Simulation summary

When Na2SnO2 (C2/m) is calculated with GGA-PBE, the enthalpy of formation is -1.4 eV/atom.